Q: What does r2SCAN give for monoclinic Bi2MnSe4 (manganese bismuth selenide) in #12?
A: The bulk elastic modulus is 30 GPa.

Task: estimate the r2SCAN result for SrP2O6 in P21/c.
Answer: bulk elastic modulus 52 GPa

Task: estimate the r2SCAN+rVV10 result for tetragonal Bi2CdO2Se2 in #137.
Answer: bulk elastic modulus 79 GPa

Task: estimate the r2SCAN result for cubic Ag3Te4Zr in #215.
Answer: bulk elastic modulus 16 GPa